Simulation summary

## MnTi2O4 [No. 88]
r2SCAN+U results
enthalpy of formation: -2.9 eV/atom

## FeAsSe [No. 19]
r2SCAN meta-GGA results
enthalpy of formation: -0.2 eV/atom

## LaPtGe [No. 109]
DFT (PBE) results
enthalpy of formation: -1.1 eV/atom

## (N2S3)(AsF6)2 [No. 5]
r2SCAN+D4 results
enthalpy of formation: -1.6 eV/atom

## Ta2CoC2 [No. 71]
r2SCAN meta-GGA results
enthalpy of formation: 0.0 eV/atom

## KLa2CuS6 [No. 15]
r2SCAN meta-GGA results
enthalpy of formation: -1.6 eV/atom

## K4Ti2Ta2O11 [No. 166]
r2SCAN+U results
enthalpy of formation: -2.9 eV/atom

## Mn2(CO3)(SeO3) [No. 11]
r2SCAN+U results
enthalpy of formation: -1.6 eV/atom

## PmAg5Zn [No. 131]
r2SCAN meta-GGA results
enthalpy of formation: -0.2 eV/atom

## NiV2F12 [No. 148]
r2SCAN+U results
enthalpy of formation: -2.7 eV/atom

## Co2Ni5Si [No. 139]
r2SCAN meta-GGA results
enthalpy of formation: -0.2 eV/atom

## CsFeO2 [No. 122]
PBE+U results
enthalpy of formation: -1.8 eV/atom

## NaTlCl2 [Cmcm]
r2SCAN+rVV10 results
enthalpy of formation: -1.6 eV/atom

## Li4Sr3Sb4 [No. 71]
r2SCAN meta-GGA results
enthalpy of formation: -1.0 eV/atom

## Ag3Au2In5Se10 [No. 1]
r2SCAN+rVV10 results
enthalpy of formation: -0.4 eV/atom

## tavorite-type Fe(SO4)(OH) [No. 15]
r2SCAN meta-GGA results
enthalpy of formation: -1.4 eV/atom